First-principles data

1. CH3CHCH* → CH3CCH* + H* on Ru/Si-terminated RuSi(110) with the CsCl structure: rev-vdW-DF2 (remark: not checked against measurements) reaction energy with each species adsorbed separately 0.48 eV